Computed values

formula; space group; case; observed; functional; result
c-BP; -; -; formation enthalpy = -115.5 kJ/mol, or -0.5985 eV/atom (cubic, 298 K); DFT-r2SCAN; ΔE_f -0.48 eV/atom
SrThF6; P-6; -; -; DD-r2SCANH with spin-orbit coupling; calculated energy band gap 12.58 eV
B2 NiAl; Pm-3m; reactions: hydrogen, pH: 0, face: (1 1 0); -; RPBE; "limiting potential of hydrogen evolution -0.01 V; free energy of adsorbed H -0.01 eV"
Mg7Ni2O10; P4/mmm; -; -; DFT-r2SCAN; "maximum atomic magnetic moment μ_max 1.76 Bohr magnetons; magnetization 0.00 T; energy of the lowest non-ferromagnetic order relative to the ferromagnetic state -178 meV per magnetic atom"